DFT results

Calculations on a substitutional F impurity at the O site adjacent to a substitutional Al impurity at the Mg site in magnesium oxide MgO with HSE06 yield a net spin moment (charge +2) of 0 μB and a net spin moment (charge 0) of 0 μB.